DFT results

amorphous SiO2 with a surface F coverage of 4.1 nm⁻², etch step (*O)SiF3 + CF4(g) → *OCF3 + SiF4(g) (CF4 breaking the last Si-O back bond; once the site has reacted with 1 HF), reaction site: Si, initial bonds to F: 1.56, 1.57 and 1.57 Å, to O: 1.61 Å, bond broken: 1.61 Å, cell area: 1.45 nm²; r2SCAN+rVV10 (remark: not checked against measurements; one patch of a glass that a learned potential made; one site of one small amorphous model; the surface is metastable, as it has a lower form); adsorption energy E_ads before reaction (negative = exothermic) -0.21 eV; reaction energy from separated reactants to separated products -0.02 eV; ΔE (separated reactants → adsorbed products) -0.40 eV; desorption energy E_des of the volatile product 0.38 eV
otherwise Cl-terminated Si(001)-(2×1), reaction NH3(g) → NH2* + H* (dissociative adsorption) at the two atoms of one dimer (bare Si and bare Si), cell area 2.36 nm²; HSE06-D3(BJ)//r2SCAN+rVV10 (remark: not checked against measurements); adsorption energy E_ads of the reactant (negative = exothermic) -2.00 eV; reaction energy relative to the separated reactants -2.55 eV
Si0.5Ge0.5(100)-(2×1), with one H on each dimer atom, reaction Si-H* + SiMe3(NMe2) → Si-SiMe3* + HNMe2 (ligand exchange on a hydrogen-ended surface), 1.22 nm² cell; HSE06-D3(BJ)//r2SCAN+rVV10 (remark: not checked against measurements; one random arrangement of the alloy); E_ads before reaction (negative = bound) -0.57 eV; reaction energy from separated reactants to separated products -0.18 eV; ΔE_rxn from the separated reactants to the adsorbed products, prior to desorption -0.53 eV; desorption energy of the gas-phase product 0.35 eV